DFT results

BaBiHfSb [R3m, No. 160], (112̄0) surface, film 6.6 angstroms in thickness; optB88-vdW; electronic density of states near the Fermi level (within about 0.2 eV): 0.862 states/eV per atom
HfSe₄V [C2/m, No. 12], 2D slab, 1 ML; PBE+D3(BJ); electronic density of states near the Fermi level (within about 0.2 eV): 0.437 states/eV per atom; degree of spin polarisation around EF: 78.10 %; maximum local spin moment: 1.230 Bohr magnetons
tetrataenite (FeNi), (110) surface, film 5.2 angstroms in thickness; DFT (PBEsol); electronic density of states near the Fermi level (within about 0.2 eV): 1.002 states/eV per atom; degree of spin polarisation around EF: -61.29 %; maximum local spin moment: 2.907 Bohr magnetons
HfSe₆TiZr [R3, No. 146], 2D slab, 2-layer stack; PBE+D3(BJ) (remark: doubtful); electronic density of states near the Fermi level (within about 0.2 eV): 0.112 states/eV per atom
O₄RuW [Cmmm, No. 65], (100) surface, film 13.5 angstroms in thickness; DFT (PBE); electronic density of states near the Fermi level (within about 0.2 eV): 0.553 states/eV per atom
Pt₃Te₂ [I4/mmm, No. 139], 2D slab, 4-layer stack; PW91 (remark: doubtful); electronic density of states near the Fermi level (within about 0.2 eV): 0.439 states/eV per atom
kotulskite (PdTe) [P63/mmc], (11-20) surface, 8.4 Å film; DFT (LDA); electronic density of states near the Fermi level (within about 0.2 eV): 0.541 states/eV per atom
HfN₂Zr [P4/mmm, No. 123], (110) surface, film 9.1 angstroms in thickness; DFT (PBEsol); electronic density of states near the Fermi level (within about 0.2 eV): 0.399 states/eV per atom
N₂ScTi [Pmmn, No. 59], (010) surface, film 8.8 angstroms in thickness; DFT (LDA); electronic density of states near the Fermi level (within about 0.2 eV): 0.196 states/eV per atom
BInNSb [R3m, No. 160]; DFT (LDA); electronic density of states near the Fermi level (within about 0.2 eV): 0.125 states/eV per atom
Co2HfSi2 [I4/mmm], (100) surface, 3.7 Å film; DFT (PBEsol); electronic density of states near the Fermi level (within about 0.2 eV): 0.861 states/eV per atom
NiZnSe2 [R-3m], (11-20) surface, 3.6 Å film; DFT (LDA); electronic density of states near the Fermi level (within about 0.2 eV): 1.214 states/eV per atom
CoMn [Pm3̄m, No. 221], (110) surface, film 9.9 angstroms in thickness; DFT (PBEsol); electronic density of states near the Fermi level (within about 0.2 eV): 1.164 states/eV per atom; degree of spin polarisation around EF: 39.91 %; maximum local spin moment: 3.218 Bohr magnetons
AuIn₂ [Fm3̄m, No. 225], (111) surface, film 3.8 angstroms in thickness; DFT (PBE) (remark: doubtful); electronic density of states near the Fermi level (within about 0.2 eV): 0.423 states/eV per atom
C₃Ta₂Zr [Pmmn, No. 59], (010) surface, film 9.1 angstroms in thickness; DFT (r2SCAN); electronic density of states near the Fermi level (within about 0.2 eV): 0.202 states/eV per atom
Fe₆Ge₄Li [R3̄m, No. 166], (0001) surface, film 6.4 angstroms in thickness; DFT (PBEsol); electronic density of states near the Fermi level (within about 0.2 eV): 0.739 states/eV per atom; degree of spin polarisation around EF: -32.81 %; maximum local spin moment: 1.950 Bohr magnetons
Al₆LuTh [P6̄m2, No. 187], (112̄0) surface, film 6.3 angstroms in thickness; DFT (r2SCAN); electronic density of states near the Fermi level (within about 0.2 eV): 0.722 states/eV per atom
hcp Gd [P63/mmc], (0001) surface, 8.7 Å film; DFT (PBE) (remark: doubtful); electronic density of states near the Fermi level (within about 0.2 eV): 3.170 states/eV per atom; degree of spin polarisation around EF: -23.49 %
AuGe₂SbTe₅ [P3m1, No. 156], (112̄0) surface, film 8.5 angstroms in thickness; DFT (PBEsol); electronic density of states near the Fermi level (within about 0.2 eV): 0.360 states/eV per atom
corundum-type O₃Ti₂, (0001) surface, film 7.0 angstroms in thickness; DFT (PBE); electronic density of states near the Fermi level (within about 0.2 eV): 1.255 states/eV per atom
Te₂Zr [P3̄m1, No. 164], 2D slab, 1 ML; PBE+rVV10L; electronic density of states near the Fermi level (within about 0.2 eV): 0.342 states/eV per atom
TiAl2 [Cmmm], (010) surface, 18.1 Å film; DFT (PBE); electronic density of states near the Fermi level (within about 0.2 eV): 0.459 states/eV per atom
Ag, (001) thin film, ~8 Å thick, outermost Ag replaced by Pd; DFT (PBEsol) (remark: doubtful); electronic density of states near the Fermi level (within about 0.2 eV): 0.558 states/eV per atom
C₃Hf₂Ti [Cmmm, No. 65], (010) surface, film 20.3 angstroms in thickness; r2SCAN+rVV10; electronic density of states near the Fermi level (within about 0.2 eV): 0.118 states/eV per atom
fcc Ba; DFT (PBEsol); electronic density of states near the Fermi level (within about 0.2 eV): 1.671 states/eV per atom; ⟨vF⟩: 2.851 10⁵ m/s
Ca₂GaSb [Amm2, No. 38], (010) surface, film 4.6 angstroms in thickness; DFT (PBEsol); electronic density of states near the Fermi level (within about 0.2 eV): 0.963 states/eV per atom
AlB₂, (112̄0) thin film, thickness ≈ 8 Å; WC; electronic density of states near the Fermi level (within about 0.2 eV): 0.176 states/eV per atom
HfSnS2Se2 [Cm], sheet, 2 layers; PBE+D3(BJ); electronic density of states near the Fermi level (within about 0.2 eV): 0.169 states/eV per atom
rock-salt TiN [Fm-3m], (001) surface, 19.1 Å film; LDA (VWN); electronic density of states near the Fermi level (within about 0.2 eV): 0.414 states/eV per atom
AlC₂CdTi₄ [P6̄m2, No. 187], (112̄0) surface, film 4.6 angstroms in thickness; DFT (PBEsol); electronic density of states near the Fermi level (within about 0.2 eV): 0.849 states/eV per atom
Ag₂Sr, (110) thin film, ~8 Å thick, outermost Ag replaced by Al; DFT (PBE) (remark: doubtful); electronic density of states near the Fermi level (within about 0.2 eV): 0.549 states/eV per atom
MoOS [P4/nmm, No. 129], 2D slab, 2-layer stack; DFT (LDA); electronic density of states near the Fermi level (within about 0.2 eV): 0.541 states/eV per atom